Simulation summary

We ran DFT (r2SCAN) on Ni4In2Sn (space group R-3m) and found that its density of states within about 0.2 eV of the Fermi level is 0.769 states/eV per atom.
We ran rSCAN on V3CuN (space group Pm-3m, cubic) (lattice parameters set to Co3CuN values) and found that its density of states within about 0.2 eV of the Fermi level is 0.811 states/eV per atom.
When La5Ga4 (space group C2/m, monoclinic) is calculated with DFT (r2SCAN), the density of states within about 0.2 eV of the Fermi level is 0.773 states/eV per atom.
We ran DFT (r2SCAN) on Nb6MoRu (space group Pmmm, orthorhombic) and found that its density of states within about 0.2 eV of the Fermi level is 0.647 states/eV per atom.
When Fe3Sn2 (space group R-3m, rhombohedral) (uniaxial [0001] strain of +3%) is calculated with TASK, the density of states within about 0.2 eV of the Fermi level is 0.522 states/eV per atom, the spin polarisation near the Fermi level is -38.98 % and the largest spin moment on one atom is 2.680 μB. When unstrained Fe3Sn2 (rhombohedral, R-3m) is measured, the ordered moment is 2.02 μB (for Fe, 4.2 K).
When MnCo2Mg3 (space group P4/mmm) is calculated with WC, the density of states within about 0.2 eV of the Fermi level is 1.173 states/eV per atom, the spin polarisation near the Fermi level is -61.92 % and the largest spin moment on one atom is 3.715 μB.
When Sr2CuPd3P4 (space group P-4m2, tetragonal) ((001)-plane biaxial strain: +1.5%) is calculated with revTPSS (remark: doubtful), the density of states within about 0.2 eV of the Fermi level is 0.384 states/eV per atom.
When TaWCo6 (space group Pmm2) (-1% biaxial strain in the (001) plane) is calculated with hybrid DFT (HSE06), the density of states within about 0.2 eV of the Fermi level is 0.456 states/eV per atom, the spin polarisation near the Fermi level is -31.26 % and the largest spin moment on one atom is 1.490 μB.
We ran DFT (r2SCAN) on Fe2Co (space group P-3m1, trigonal) ((0001)-plane biaxial strain: +2.4%) and found that its density of states within about 0.2 eV of the Fermi level is 0.386 states/eV per atom, its mean Fermi velocity is 6.137 10⁵ m/s, its spin polarisation near the Fermi level is -33.72 %, its largest spin moment on one atom is 2.888 μB, its orbital moment of the most magnetic element is 0.057 μB and its energy relative to the unstrained cell is 16.59 meV/atom.
When Mo2As3 (space group C2/m, monoclinic) (uniaxial [001] strain of +2%) is calculated with rMS-RPBEl, the density of states within about 0.2 eV of the Fermi level is 0.376 states/eV per atom.
We ran DFT (r2SCAN) on Y5NiSe4 (space group I4/m, tetragonal) and found that its density of states within about 0.2 eV of the Fermi level is 0.663 states/eV per atom.
We ran LAK on Ta4SnC2Se (space group P-6m2) and found that its density of states within about 0.2 eV of the Fermi level is 0.343 states/eV per atom.